Simulation summary

Fe3Co4, (001) film, about 10 Å thick ({100} on the underlying cubic axes), with Ni for the outermost Co by r²SCAN => density of states within about 0.2 eV of the Fermi level 0.845 states/eV per atom, spin polarisation near the Fermi level -68.97 %, largest spin moment on one atom 3.116 μB
Cd3Zn3SeSTe4 in Cm, no. 8 by MACE-MPA-0 (machine-learned potential) => volume 30.3 Å³ per atom
TaNi6Cu5 in P2/m by r2SCAN+rVV10 => volume 11.3 Å³ per atom
Pt5Mo in P-62m, no. 189, neutral Pt monovacancy (next to 2 Mo and 10 Pt), 36-atom cell by HSE06 => density of states within about 0.4 eV of the Fermi level 0.730 states/eV per atom
AlIn6Mg5 in Immm, no. 71, (0 0 1) facet, 6.8 Å film by r²SCAN => work function 4.01 eV
AlCoMn2 in F-43m, no. 216, W substitutional on Co, 1 in 8 by MACE-MPA-0 (machine-learned potential) => substitution energy 1.18 eV
AgPd2Sr2 in P4/mbm, no. 127, (1 0 0) facet, 18.5 Å film by HSE06 => work function 2.38 eV
IrRhAl2 in Fm-3m by r²SCAN => volume 13.3 Å³ per atom
Y5Ru2Ga in Fmmm, Al substituting for Ga, 1 in 4 by GGA-PBEsol => density of states within about 0.4 eV of the Fermi level 0.783 states/eV per atom
Hf2PtSe4Te2 in Cm, sheet, 2 layers by HISS (remark: doubtful) => ionization energy 5.41 eV
V2Ti3N4 in C2/m, no. 12, (0 0 1) facet, 6.2 Å film by HSE06 => calculated band gap 0.00 eV
RhSi3As2 in P1, no. 1, Ir substitutional on Rh (site 1 of 2), 1 in 6 by r²SCAN => lattice constant a 5.243 Å, lattice constant b 5.689 Å, lattice constant c 7.758 Å, mean distance from the doped site to its 6 nearest neighbours 2.458 Å, change in volume per atom 0.054 %